orthorhombic GaRbTe3Yb [Cmcm] by r²SCAN+rVV10 -> resistivity times mean free path along worst axis 875 ×10⁻¹⁶ Ω m², spin polarisation of current 26 %